Computed values

cubic Rb2AgScCl6 [Fm-3m]; r2SCAN+rVV10; calculated band gap: 3.51 eV